Simulation summary

With ωB97X-D3(BJ), we obtain for gaseous LuH2⁻ (singlet, anion of: lutetium dihydride) a center-to-ligand Lu-H separation of 2.007 Å and an angle H-Lu-H of 102 °.